DFT results

r²SCAN gives substitutional osmium on the aluminum site in AlN (aluminium nitride) (spin state with total moment 3 μB for defect charge -2 and 2 μB for defect charge -3) an offset ΔQ of the potential energy curve minima for charge states -2 and -3 of 3.44 amu^½ Å and a maximum ionic displacement between the -2 and -3 charge states of 0.23 angstrom. HSE predicts that substitutional rhodium on the titanium site in rhombohedral ordered PbZr$_{0.5}$Ti$_{0.5}$O$_3$ (#160) has an emission linewidth at 300 K for electron capture by the 0 charge state of 0.59 eV. GGA-PBEsol gives a foreign Ru atom on the (111) crystal face of cubic Ir (iridium) (#225) (surface: vicinal (332) (unreconstructed), step: B (close-packed, triangular microfacet), terrace width: 12.5 Å, line density: 1 Ru/8.1 Å of step, site: substitutional Ru_Ir (top layer, step foot)) a height relative to the unrelaxed step edge of -2.17 angstrom, a lateral distance from the unrelaxed step edge (positive towards the lower terrace) of 0.82 angstrom and a d$_{min}$(Ru-Ir) of 2.63 angstrom. GGA-PBEsol predicts that the band of the bend of SiH bonded to two Cl and N (mixed with the symmetric Si-N stretch of NH bonded to two Si; skeletal bend at SiH bonded to two Cl and N; the lower in wavenumber of 2 such; one mode per cell) at the reacting site after the step N-H* + SiHCl3 → N-SiHCl2* + HCl on β-Si3N4(0001) with 6.0 NH2 and 6.0 NH per nm² (1.5 nm² cell) (remark: not checked against measurements; the product may have lower forms) has a surface-normal component of the infrared intensity per cell of 7.4 km/mol. transition-state theory with Eckart tunneling on r²SCAN-D4//ωB97X-D3(BJ) predicts that the ligand-exchange pathway from SnH$_2$Cl$_2$ + BH$_3$ to SnH$_3$Cl + BH$_2$Cl in the gas phase (remark: not checked against measurements; overstated, as the saddle lies below the reactants) has a log10 k at 100 °C (high-pressure limit, k in cm³ molecule⁻¹ s⁻¹) of -11.9, a log10 k at 200 °C (high-pressure limit, k in cm³ molecule⁻¹ s⁻¹) of -12.2, a log10 k at 300 °C (high-pressure limit, k in cm³ molecule⁻¹ s⁻¹) of -12.3 and a log10 k at 400 °C (high-pressure limit, k in cm³ molecule⁻¹ s⁻¹) of -12.4. rev-vdW-DF2 gives atomic O on the Si/Ti-terminated TiSi(210) surface (axes b < c < a, 1.0 O atoms/nm², most stable site) (remark: this method missed its lab check on pure metals) an energy change on adsorbing one oxygen atom from gaseous H$_2$O, leaving H$_2$ in the gas phase (negative if energy is released) of -1.67 eV. r²SCAN predicts that a Ga atom (bonded to 4 O; 2.57 Å from the defect) at interstitial H (charge -1; as a hydroxyl; nearest metals Ga at 2.4 Å, Ga at 2.6 Å, Zn at 2.7 Å, Ga at 2.8 Å and Ga at 2.8 Å) in amorphous Ga-Zn mixed oxide with a molar Ga-to-Zn ratio of 1:1 (remark: such values missed their lab check; a learned potential made the glass; metals trap two of the electrons) has a C_Q(⁷¹Ga) of 20.8 MHz and an electric-field-gradient (EFG) asymmetry η of 0.35. HSE predicts that substitutional tungsten on the lanthanum site in rhombohedral lanthanum aluminum oxide has a ZPL (h⁺ capture at q = 0) of 3.91 eV, a reorganization energy for hole capture by the q = 0 defect of 0.95 eV, an average phonon energy ⟨ħω⟩ for hole trapping at a defect of charge 0 of 65 meV, a lower limit on the Huang–Rhys factor for hole capture by a center of charge 0 of 14.7, a classical NMP hole-capture barrier (initial charge state 0) of 2.31 eV and an emission peak energy for radiative hole capture in charge state 0 of 2.96 eV. RPBE on r²SCAN geometries gives the recoil ejection of TiCl from the surface of initially bare TiN(100), then modified (added Cl: 2.8 per nm²) (kick along the outward normal to the group TiCl as a whole, which has 5 Ti-N bonds to the surface and whose Ti lies 2.31 Å below the highest atom, 0.71 nm² cell at 0 K) (remark: not checked against measurements) a neutral TiCl removal energy at frozen geometry of 7.40 eV. B2GP-PLYP-D3(BJ)//ωB97X-D3(BJ) gives the gas-phase dissociation ScH(tBu)2 → Sc(tBu)2 + H (remark: not checked against measurements) a BDE at 0 K of 3.19 eV. r²SCAN ΔSCF predicts that a Zn atom (with a share of the trapped electrons; neighbours O at 1.96, 1.99 and 2.07 Å; nearest metal Zn at 2.43 Å; 3.03 Å from the defect) at interstitial H (charge -1; as a hydroxyl; nearest metals Zn at 2.2 Å, Zn at 2.4 Å, Zn at 2.4 Å, Zn at 2.4 Å and Zn at 2.8 Å) in amorphous Ga-Zn oxide (Ga:Zn = 1:5) (remark: not checked against measurements; a learned potential made the glass; it may ionize in a larger cell; metals trap two of the electrons, and in HSE06 such forms are almost never as stable as charge +1; includes a lasting rearrangement of the glass; without the cell's charged background, about 0.2 eV higher per unit of positive charge) has a Zn 2p core-level binding energy shift relative to the Zn average in the defect-free film of -0.63 eV. r²SCAN predicts that Rh migration by the vacancy mechanism in WSi2 (I4/mmm) (on W's site, paired with a vacancy of W) (remark: not checked against measurements; may not be converged with the cell's size) has a solute–vacancy binding enthalpy at 0 K (positive when the pair is bound) of 0.22 eV. r²SCAN gives a Zn atom (bonded to 4 O; 3.88 Å from the defect) at an O vacancy (charge 0; the missing O was bonded to 3 Ga; nearest metals Ga at 1.6 Å, Ga at 1.7 Å, Zn at 3.4 Å, Zn at 3.4 Å and Ga at 3.5 Å) in amorphous Ga-Zn mixed oxide with a molar Ga-to-Zn ratio of 2:1 (remark: such values missed their lab check; a learned potential made the glass; includes a lasting rearrangement of the glass) a C_Q(⁶⁷Zn) of 19.8 MHz and an electric-field-gradient (EFG) asymmetry η of 0.84. transition-state theory on PBEsol gives an isolated Al adatom at the B-type step (triangular microfacet) on Ru(0001) (remark: the same calculation in r2SCAN+rVV10 missed its lab check on barriers) a single-path rate of terrace migration by hopping at 25 °C of 1.6e+09 s⁻¹, a single-path rate of terrace migration by hopping at 100 °C of 7.6e+09 s⁻¹, a single-path rate of terrace migration by hopping at 250 °C of 4.5e+10 s⁻¹ and a single-path rate of terrace migration by hopping at 400 °C of 1.2e+11 s⁻¹. r²SCAN gives a defect pair of the nitrogen self-interstitial and substitutional scandium on the gallium site in GaN (gallium(III) nitride) (charge +1, Cs symmetry, atom: the defect's N, with 1 N, 1 Ga and 1 Sc as neighbours) an on-site IFC along the stiffest principal axis (rest of the lattice fixed) of 67.5 eV/Å², a middle eigenvalue of the on-site force-constant matrix with all other atoms held fixed of 16.6 eV/Å² and a lowest eigenvalue of the single-atom Hessian (all other atoms frozen) of 2.15 eV/Å². TASK on r²SCAN geometries predicts that rutile GeO$_2$ (P42/mnm) containing 1.5×10²¹ cm⁻³ substitutional Ti on Ge sites (4.17% site fraction) (periodically repeated neutral dopants, lattice constants fixed at the undoped r2SCAN values, no SOC) (remark: not checked against measurements) has a number of delocalized host-band carriers per dopant atom of 0.00. r²SCAN ΔSCF on r²SCAN+rVV10 geometries gives an N atom (in C12H29N3Ta; bonded to 2 C and Ta; N-C 1.46 to 1.47 Å, N-Ta 2.02 Å) of the adsorbed product of the step O-H* + Ta(NtBu)(NEt2)3 → O-Ta(NtBu)(NEt2)2* + HNEt2 on OH-terminated m-ZrO$_2$($\bar{1}$11) (4.5 bridging OH nm⁻²) (surface coverage 0.75 nm⁻²) (remark: not checked against measurements; the product may have lower forms) a ΔE$_B$(N 1s) w.r.t. N bonded to 2 C and Ta in gas-phase Ta(NtBu)(NEt2)3 of -0.51 eV, an initial-state part of the N 1s shift (relative to N bonded to 2 C and Ta in gaseous Ta(NtBu)(NEt2)3) of 0.46 eV and a final-state (screening) part of the N 1s shift (relative to N bonded to 2 C and Ta in gaseous Ta(NtBu)(NEt2)3) of -0.97 eV. HSE gives interstitial O near the interfaces of the Hf$_{0.5}$Zr$_{0.5}$O$_2$/SiO$_2$/Si(001) structure (1.9 Å into the amorphous Hf0.5Zr0.5O2 from interface 3, the second interface of SiO2 with Hf0.5Zr0.5O2, bonded to 1 Hf + 1 O + 1 Zr at charge 0, bonded to 1 Hf + 1 Zr at charge -2) (remark: one site in one model; one charge is only metastable; includes a wider rearrangement of the stack; the defect moves or rebonds away from this site; not converged with the cell's size; its depth differs with its charge; this method missed its lab check; includes rebonding) a total mass-weighted displacement, 0/-2 of 18.6 amu^½ Å. r²SCAN gives a Ga atom (bonded to 4 O; 3.93 Å from the defect) at an O vacancy with one H 3.6 Å away (charge -1; as H on metal; the missing O was bonded to 1 Ga and 3 Zn; the metals nearest to the vacant site are Zn at 1.2 Å, Ga at 1.6 Å, Zn at 2.4 Å, Ga at 3.0 Å and Ga at 3.5 Å) in In-Ga-Zn oxide (amorphous, 1:3:2 metal atomic ratio) (remark: not checked against measurements; a learned potential made the glass; metals trap two of the electrons, and in HSE06 such forms are almost never as stable as charge +1; without the cell's charged background, about 0.2 eV higher per unit of positive charge; with the core hole its sign may differ) an initial-state Ga 1s core-level binding energy shift relative to the Ga average in the defect-free film of -0.05 eV and an initial-state Ga 1s core-level binding energy shift relative to the same atom in the defect-free structure of -0.05 eV. rev-vdW-DF2 predicts that Ta(CH$_3$)$_3$Cl$_2$* dissociation to Ta(CH$_3$)$_2$Cl$_2$* and CH$_3$* on the Al-terminated Al$_3$Ta(110) surface at a precoverage of 17.9 Ta nm⁻² (periodic surface cell of 1.4 square nanometres) (remark: this method missed its lab check on clean surfaces' barriers; it may split as it lands; DFT didn't follow the whole path; further bonds break past the saddle) has an E$_a$ from the adsorbed reactant of 0.34 eV. transition-state theory on RPBE predicts that a lone Mg adatom at a step of Ni(100) whose edge runs along a close-packed row (remark: the same calculation in r2SCAN+rVV10 missed its lab check on barriers) has a single-path rate of terrace migration by hopping at 25 °C of 1.3e+07 s⁻¹, a single-path rate of terrace migration by hopping at 100 °C of 1.7e+08 s⁻¹, a single-path rate of terrace migration by hopping at 250 °C of 3.1e+09 s⁻¹ and a single-path rate of terrace migration by hopping at 400 °C of 1.6e+10 s⁻¹. transition-state theory on r²SCAN+rVV10 predicts that the reaction O-Ni(EtCp)* + H2O → O-Ni(OH)* + EtCpH (co-reactant's ligand exchange; following O-H* + Ni(EtCp)2 → O-Ni(EtCp)* + EtCpH; the grafted Ni is bonded to one O and one OH of the surface) on α-cristobalite SiO$_2$(101) with single silanols (one OH per surface Si) at 4.9 per nm² (1.63 nm² simulation cell) (remark: this method missed its lab check on barriers; a lower path may exist; the products lie above the transition state) has a log10 of the reaction rate per free site in s⁻¹ from the gas at 1 Torr and 100 °C of -1.8, a log10 of the reaction rate per free site in s⁻¹ from the gas at 1 Torr and 200 °C of -1.0, a log10 of the reaction rate per free site in s⁻¹ from the gas at 1 Torr and 300 °C of -0.5, a log10 of the reaction rate per free site in s⁻¹ from the gas at 1 Torr and 400 °C of -0.1, a log10(k/s⁻¹) from the adsorbed state at 100 °C of -1.1 and a log10(k/s⁻¹) from the adsorbed state at 200 °C of 1.8. ωB97M-V//r²SCAN+rVV10 predicts that the reaction Hf(C2H5)3* + F* + C2H6(g) → Hf(C2H5)4* + HF(g) at a top Hf atom (originally bonded to 6 F) on HfF$_4$($\bar{1}$11) facet (in-plane supercell area: 1.78 nm2) (remark: not checked against measurements) has a reaction energy of ligand uptake of 2.94 eV. GGA-PBEsol gives palladium atoms randomly occupying molybdenum lattice sites in cubic Mo (molybdenum) (#229) (12.0 defects per 100 lattice sites) a ρ of 10.7 g/cm³ and a volume change relative to the perfect crystal with the same number of lattice sites (uncertainty at least 0.5 percentage points) of -0.4 %. GGA-PBEsol gives polar orthorhombic (Pca21) ZrO2 with Zn on 3.12% of the cation sites and compensating vacancies on 1.56% of the O sites ((111) film at -2% biaxial strain, one quasi-random Zr31ZnO63 cell, uniform polarization reversal with the polar and spacer layers swapping roles) (remark: the same calculation in r2SCAN+rVV10 missed its lab check; real films switch at far lower fields) an intrinsic coercive field from the maximum slope of the switching path, forward of 7.3 MV/cm and an intrinsic coercive field from the maximum slope of the switching path, backward of 4.7 MV/cm. RPBE//r²SCAN+rVV10 gives the reaction SiHCl2* → SiHCl* + Cl* (decomposition of an adsorbed fragment; the group's Cl moves to a surface Ge atom that is bonded to its site, and its Si atom bonds to a surface Ge atom that is bonded to its site) at neighbouring atoms of two dimers in one row (Ge-SiHCl2 and Ge-H) on otherwise clean Ge(001)-2×1 (2.56 nm² cell) (remark: r2SCAN+rVV10 missed its lab check on barriers; a state with two lone dangling bonds may have a lower, spin-polarized form; the reference surface relaxed to a lower form) a reaction barrier of 0.88 eV and a barrier for the reverse reaction of 0.22 eV. HSE predicts that Ti in place of Hf in a stack of (010) monoclinic HfO$_2$ between (110) Mo electrodes (N = 9.4×10¹³ cm⁻², 2.6 Å from the electrode's outermost plane at interface 1, site with 1 Mo and 5 O bonds) (remark: one site in one model) has a change in the electrode's Bader electron count caused by the defect of -0.18 and a q$_B$(Ti), the net Bader charge of 2.05 e. HSE06-D3//r²SCAN+rVV10 gives adsorbed CF$_4$ on the hydroxylated (001) surface of monoclinic HfO$_2$, with 7.6 bridging OH groups per nm² (not dissociated, surface concentration 0.95E14 cm-2) (remark: not checked against measurements) an adsorption energy, negative when adsorption is favourable of -0.22 eV. r²SCAN predicts that an In dangling bond (backed by two P and one O) with Mg in place of the In near the interface of Al2O3 on In-terminated InP(001) (d = 0.4 Å into InP, measured from interface 1 (Al$_2$O$_3$ on the upper, cation-terminated (001) face of InP)) (remark: one site in one model; shallow levels aren't counted) has a stable charge state q for E$_F$ anywhere in the InP band gap of 0.00 e. ωB97X-D3(BJ) gives the vapor-phase conversion of TaBr$_5$ to Ta(CH$_3$CH(CH$_3$)O)Br$_4$ by protonolysis with CH$_3$CH(CH$_3$)OH (byproduct HBr) a length of the newly formed Ta–O bond in the first product of 1.83 angstrom, a Mayer bond order of the new Ta-O bond in the first product of 1.30, a Hirshfeld atomic charge of tantalum in product 1 of 0.55 e, a H–Br internuclear separation for the new bond in the second-listed product of 1.42 angstrom and a Mayer bond order of the second product's new hydrogen–bromine bond of 0.99. HSE06 on r²SCAN geometries predicts that an O atom (bonded to 1 In, 1 Ga and 1 Zn; 3.46 Å from the defect) at an O vacancy (charge 0; the missing O was bonded to 2 Ga and 1 Zn; nearest metals Ga at 1.5 Å, Zn at 1.8 Å, In at 2.5 Å, Ga at 3.0 Å and Zn at 3.2 Å) in In-Ga-Zn oxide (amorphous, 2:3:1 metal atomic ratio) (remark: such values missed their lab check; a learned potential made the glass; the sign means little, as η is near 1) has an electric quadrupole coupling constant C_Q of the O-17 nucleus of -3.23 MHz. optB88-vdW//rev-vdW-DF2 gives Ru(CH$_3$CH(CH$_2$)CH$_3$)F$_4$/RuAl(110) (Al/Ru-terminated) (remark: the same calculation in rev-vdW-DF2 missed its lab check; some starts fell apart, so it may be short-lived) a ΔE$_f$ [Ru(s), CH$_4$(g), HF(g), H$_2$(g) reference] of 0.55 eV.